We ran Quantum ESPRESSO (PBE, equivalent core) on the H₃CO–Si(NH)(O)–S–Si–H surface dimer under +1.1% strain and found that its O 1s shift is 0.75 eV and its Si 2p shift of the left atom is 2.98 eV.
When H3C–Si(O)(O)–Si–OH dimers at +1% strain is calculated with VASP (PBE, half hole), the O 1s shift is -0.12 eV and the Si 2p shift of the left atom is 2.16 eV.
We ran Quantum ESPRESSO (PBE, equivalent core) on the +1.5%-strained H–Si–CH₂–Si(O)–OCH₃ dimer and found that its O 1s shift is 0.28 eV and its Si 2p shift of the left atom is 0.53 eV.
We ran VASP (PBE, half hole) on the H₂N-Si-Si(O)-F dimer structure (ε = +0.5%) and found that its O 1s shift is -1.51 eV and its Si 2p shift of the right atom is 1.37 eV.
We ran VASP (PBE, half hole) on the oxygen-bridged dimer HO–Si(NH)(O)–O–Si–CCH at a strain of +0.5% and found that its O 1s shift is 0.67 eV and its Si 2p shift of the right atom is 1.46 eV.
When the H₂P–Si–S–Si–OH surface dimer is calculated with r2SCAN ΔSCF with a full core hole, the O 1s shift is -0.52 eV, the Si 2p shift of the left atom is 0.88 eV and the Si 2p shift of the right atom is 1.14 eV.
We ran Quantum ESPRESSO (PBE, equivalent core) on the +1%-strained F–Si–CH₂–Si(O)(O)–CN dimer and found that its O 1s shift is -0.37 eV and its Si 2p shift of the right atom is 3.29 eV.
When the H₃C–Si(O)–O–Si(O)(O)–NH₂ dimer under +0.5% strain is calculated with VASP (PBE, initial state), the O 1s shift is -0.23 eV and the Si 2p shift of the right atom is 1.46 eV.
We ran VASP (PBE, half hole) on HO–Si–O–Si(O)(O)–NH2 dimers at +0.5% strain and found that its O 1s shift is -0.46 eV and its Si 2p shift of the right atom is 3.82 eV.
We ran Quantum ESPRESSO (PBE, equivalent core) on the H₃C–Si–O–Si–H dimer structure strained by +1.5% and found that its O 1s shift is -0.81 eV and its Si 2p shift of the left atom is 1.22 eV.
When the oxygen-bridged dimer HCC–Si(NH)–O–Si–OCH₃ at a strain of −1% is calculated with VASP (PBE, initial state), the O 1s shift is 0.02 eV and the Si 2p shift of the left atom is 0.69 eV.
We ran VASP (PBE, half hole) on the NH-bridged silicon dimer terminated by H₂N (left) and OCH₃ (right) at a strain of −1% and found that its O 1s shift is 0.44 eV and its Si 2p shift of the left atom is 1.01 eV.
We ran VASP (PBE, initial state) on the HO-Si-Si(NH)-F dimer structure and found that its O 1s shift is -0.09 eV and its Si 2p shift of the right atom is 0.70 eV.
When the CH₂-bridged Si dimer with H on the left atom and OH on the right at +2% applied strain is calculated with Quantum ESPRESSO (PBE, equivalent core), the O 1s shift is -0.31 eV and the Si 2p shift of the left atom is 0.64 eV.
When the H₃CO–Si(O)(O)–Si(O)(O)–NH₂ dimer under +1.5% strain is calculated with r2SCAN ΔSCF with a full core hole, the O 1s shift is 0.52 eV and the Si 2p shift of the left atom is 2.76 eV.
When the H₃CO-Si-Si(O)-Br dimer structure (ε = +1.5%) is calculated with r2SCAN ΔSCF with a full core hole, the O 1s shift is -0.63 eV, the Si 2p shift of the left atom is 0.73 eV and the Si 2p shift of the right atom is 1.23 eV.
When the H₃CO–Si–O–Si–Br dimer structure strained by +1.5% is calculated with r2SCAN ΔSCF with a full core hole, the O 1s shift is -0.51 eV and the Si 2p shift of the right atom is 1.62 eV.
We ran Quantum ESPRESSO (PBE, equivalent core) on the HO–Si(O)(O)–Si–H surface dimer and found that its O 1s shift is 0.77 eV, its Si 2p shift of the left atom is 3.02 eV and its Si 2p shift of the right atom is 0.41 eV.
When HO–Si–Si(O)–Cl dimers is calculated with VASP (PBE, half hole), the O 1s shift is -0.34 eV.
When the oxygen-bridged dimer H₂N–Si–O–Si(O)(O)–F at an applied strain of +0.5% is calculated with VASP (PBE, half hole), the O 1s shift is -0.18 eV and the Si 2p shift of the right atom is 4.17 eV.
We ran VASP (PBE, half hole) on H3CO–Si–CH2–Si(O)–NH2 dimers at +2% strain and found that its O 1s shift is 0.01 eV, its N 1s shift is 0.06 eV, its Si 2p shift of the left atom is 1.16 eV and its Si 2p shift of the right atom is 1.19 eV.
We ran r2SCAN ΔSCF with a full core hole on the NH-bridged H₂N–Si(O)(O)–NH–Si–OH dimer unit and found that its O 1s shift is -0.62 eV and its Si 2p shift of the right atom is 1.34 eV.
We ran Quantum ESPRESSO (PBE, equivalent core) on H2N–Si–Si(O)–OH dimers at −0.5% strain and found that its O 1s shift is 0.21 eV and its Si 2p shift of the left atom is 0.53 eV.
We ran VASP (PBE, half hole) on Cl–Si(O)(O)–O–Si–CH3 dimers at +0.5% strain and found that its O 1s shift is -0.41 eV and its Si 2p shift of the right atom is 1.21 eV.